DFT results

## (21-30) 180° domain wall in wurtzite Al0.583Ga0.417N, array of kinks spaced 2.5 cells apart on an IDB*, wall moves as the kinks move, one random distribution of the atoms over 216 sites
r2SCAN+rVV10 results
mean bond length of Al (inside a domain): 1.892 Å
mean bond length of Ga (inside a domain): 1.942 Å
mean bond length of Al (at the wall): 1.886 Å
mean bond length of Ga (at the wall): 1.935 Å

## (11-20) 180° domain wall in wurtzite Al0.917Sc0.042B0.042N, armchair domain wall, single random-alloy snapshot (240 sites)
r2SCAN+rVV10 results
mean bond length of Al (inside a domain): 1.890 Å
mean bond length of Sc (inside a domain): 2.049 Å
mean bond length of B (inside a domain): 1.665 Å
mean bond length of Al (at the wall): 1.883 Å
mean bond length of Sc (at the wall): 2.054 Å
mean bond length of B (at the wall): 1.659 Å

## (31-40) 180° domain wall in wurtzite AlN, IDB* with kinks 3.5 u.c. apart, migration step = shift of the existing kinks, +3% biaxial strain ⊥ c
r2SCAN+rVV10 results
mean bond length of Al (inside a domain): 1.918 Å
mean bond length of Al (at the wall): 1.914 Å
mean bond length of Al (at the moving wall's transition state): 1.920 Å

## perovskite (SrTiO3)_4 containing 1 Sr-site La and 1 Ti-site Al, most stable configuration found, (001)-oriented film, +2% in-plane biaxial strain, P1 symmetry
r2SCAN+rVV10 results
remark: not checked against measurements; for one orientation of the dopants
mean bond length of Al: 1.940 Å
shortest bond of Al: 1.899 Å
effective coordination number of Al: 5.9
largest displacement of Al from its ideal site: 0.03 Å
largest displacement of O from its ideal site: 0.23 Å

## Al-doped rutile TiO2 with 2 Al replacing Ti and 1 O vacancy per 24 formula units, lowest arrangement found, stress-free, space group Amm2
r2SCAN+rVV10 results
remark: not checked against measurements
mean bond length of Al: 1.912 Å
shortest bond of Al: 1.869 Å
effective coordination number of Al: 6
largest displacement of Al from its ideal site: 0.05 Å
mean bond length of Ti: 1.941 Å
shortest bond of Ti: 1.751 Å